| formula | symmetry | case | lab value | method | remark | calculated E_gap [eV] |
|---|---|---|---|---|---|---|
| Li3AsO4 | P-43n | +1.5% biaxial strain in the (001) plane | - | HSE06 | - | 5.94 |
| ScAl3N4 | R3m | - | - | AK13 | - | 4.03 |
| Lu2O3 | Cmcm | -1% biaxial strain in the (010) plane | unstrained Lu2O3 (Ia-3): band gap 5.5 eV | r2SCAN | - | 2.91 |
| Ag2MnTeO6 | R3 | - | - | PBE0-1/3 | - | 4.04 |
| LiCuBi2O2S2 | P-4m2 | - | - | HSE06+D3(BJ) | - | 1.67 |
| Mo3Pt2 | P63/mmc | - | - | PBEsol | - | 0.00 |
| SrGaSiH | P3m1 | +2.4% biaxial strain in the (10-10) plane, other dimensions held | - | PBEsol+D3 | doubtful: the gap is so narrow that the bands may be crossed or inverted | 0.14 |
| ZnBi2Se4 | R3m | - | - | rev-vdW-DF2 | - | 0.42 |